Calculated properties

| formula | symmetry | case | functional | remark | result |
|---|---|---|---|---|---|
| the gas-phase protolysis RhCl(CO)2 + CH3C(O)OH → Rh(CH3C(O)O)(CO)2 + HCl | - | - | PW6B95-D3(BJ)//ωB97X-D3(BJ) | the same calculation in ωB97M-V missed its lab check on transition metals' reaction enthalpies | molar reaction enthalpy Δ_rH at T = 298 K -36.6 kJ/mol |
| Nb | Im-3m, #229 | substitutional Bi | RPBE on r2SCAN geometries | not checked against measurements | dissolution energy of Bi, referenced to bulk Bi 0.16 eV |
| RuCl2(CO)3 adsorbed on Al/Ru-terminated RuAl(110) | - | - | rev-vdW-DF2 | - | largest Ru-C bond length inside the adsorbate 2.06 Å; largest C-O bond length inside the adsorbate 1.24 Å; d(Ru–Cl) in the adsorbate 2.61 Å |
| HfSSe/SnS₂ heterobilayer (HfSSe on top, S-Hf-Se from the bottom) with the top layer slid 1/6 of the long cell diagonal from AbC CbA stacking | - | AbC AcB at 1/3, sites lettered bottom first, anions capitalized, common strained lattice | r2SCAN+rVV10 | not checked against measurements | stacking energy ΔE_stack relative to the AbC AcB registry 37.64 meV per unit cell; d_int (distance between the layers' facing atomic planes) 3.423 Å; potential step (top vacuum minus bottom vacuum) -69.7 mV |
| displacement of H₂O from [Bi(C₃H₄N₂)(H₂O)₇]³⁺ by C₃H₄N₂ to form [Bi(C₃H₄N₂)₂(H₂O)₆]³⁺ in aqueous solution | - | ligand, in any protonation state: imidazole | LC-ωPBE-D3(BJ)/SMD//B3LYP-D4 with no outer waters | the same calculation in ωB97M-V/SMD missed its lab check; the method's mean absolute error on like measurements is 10.4 log units | log stability constant (log₁₀ K) at 25 °C 3.6 |
| third activated complex formed as water breaks the Si–N bond of Si(NHSiH₃)₂F-NHSiH₃ (a cluster mimicking silicon nitride) with the help of H₃PO₄ in an aqueous medium | - | 3 further explicit waters, etchant at 1 mol/L, associative path; at this point: H transfer | B3LYP-D4/C-PCM | - | Si(central)–N(leaving) bond length 1.992 Å |
| 4H-SiC | - | defect pair of a C self-interstitial and a Ga-on-Si substitution, 4H polytype, charge 0, spin 1/2, on the quasi-cubic site of Si, about Cs symmetry, nucleus: Si with 4 C at 1.86 to 1.90 Å, 3.27 Å from the atom with the most spin, mean of 2 alike | PBEsol on HSE06 geometries | - | local spin population from Voronoi analysis 0.008 electrons |
| CH₃CH(CH₃)NH adsorbed on η2-CuAl(001) terminated by Al and Cu (axes b < c < a) | - | - | RPBE//rev-vdW-DF2 | the same calculation in rev-vdW-DF2 missed its lab check | ΔE_f (vs. CH₄(g), NH₃(g), H₂(g)) 1.85 eV |
| the aqueous oxidation of the Ge-Ge bond of GeH(GeH3)(OH)-GeH3 (a cluster model of germanium) by H2O2 with HCl | - | 3 further explicit waters, etchant at 1 mol/L, its parts already together, multistep oxidation | ωB97M-V/C-PCM//B3LYP-D4 | this method missed its lab check; ωB97M-V's barriers for Ge and SiGe are far above those from measured etch rates | overall free-energy barrier ΔG‡ (25 °C, largest climb from the reactants or any earlier minimum) 112.4 kJ/mol; log10 of the pseudo-first-order Eyring rate constant per bond in s⁻¹ at 25 °C and 1 mol/L preassociated etchant -6.9 |
| polar orthorhombic (Pca21) HfO₂ with Mg on 3.12% of the cation sites and Nb on 6.25% of the cation sites | - | cell relaxed to zero stress, single Hf₂₉Nb₂MgO₆₄ SQS, all units switched together via the tetragonal structure | HSE06 on r2SCAN+rVV10 geometries | - | calculated E_gap (at the transition state) 4.89 eV |
| Si₂H₆ adsorbed on Mo(321) with a precoverage of 3.6 N(CH₃)₂ nm⁻² | - | supercell area of 1.11 nm² | RPBE//rev-vdW-DF2 | the same calculation in rev-vdW-DF2 missed its lab check on clean surfaces; an adsorbed state may be short-lived; only a state on top of the layer, and a chemisorbed one may have been missed; it may split as it lands | E_ad (negative = bound) 0.19 eV |
| gas-phase ligand exchange via proton transfer PtCl₂(CO)₂ + CH₃C(O)OH → Pt(CH₃C(O)O)Cl(CO)₂ + HCl | - | - | transition-state theory with Eckart tunneling on r2SCAN-D4//ωB97X-D3(BJ) | the same calculation in ωB97M-V missed its lab check on rates | log₁₀ of the rate coefficient in cm³ molecule⁻¹ s⁻¹ at 100 °C in the high-pressure limit -20.0; log₁₀ of the rate coefficient in cm³ molecule⁻¹ s⁻¹ at 200 °C in the high-pressure limit -18.2; log₁₀ of the rate coefficient in cm³ molecule⁻¹ s⁻¹ at 300 °C in the high-pressure limit -17.5; log₁₀ of the rate coefficient in cm³ molecule⁻¹ s⁻¹ at 400 °C in the high-pressure limit -17.1 |
| gas-phase abstraction by F from the nickel complex Ni(tmeda)Cl₂, yielding Ni(CH₃N(CH₂)CH₂CH₂N(CH₃)CH₃)Cl₂ and HF | - | tmeda: tetramethylethylenediamine | PBE0-D3(BJ)//ωB97X-D3(BJ) | the same calculation in ωB97M-V missed its lab check on transition metals' reaction enthalpies; spin-contaminated | molar reaction enthalpy Δ_rH at T = 298 K -217.4 kJ/mol |
| aminated monoclinic HfO2(001), with 3.8 bridging NH2 and 3.8 bridging OH per nm² | - | band of the Mo-N stretch of NH bonded to two Hf and Mo (mixed with the skeletal bend at Hf bonded to N and five O; one mode per cell) at the reacting site after the step N-H* + MoO2Cl2 → N-MoO2Cl* + HCl, 1.1 nm² cell | r2SCAN+rVV10 | the product may have lower forms | avg. bond length (stretching bonds) 2.063 Å; bond-parallel Cartesian force constant k_∥ between the two bonded atoms 7.6 eV/Å²; fraction of the band's vibrational character from the assigned motion 33 % |
| orthorhombic GeSe | - | Li at an interstitial site | DD-RSH-CAM | the carriers may be the host's own; a lower state may be missing; a further charge may be stable; this method missed its lab check | only thermodynamically stable charge state 1 e |
| reaction OH* → H* + O* on Ni-terminated δ-Ni2Si(100) (axes b < a < c) precovered with 13.4 Si per nm² | - | supercell area of 1.05 nm² | rev-vdW-DF2 | not checked against measurements; the surface itself rearranges | Δ_rE for separately adsorbed species -0.71 eV |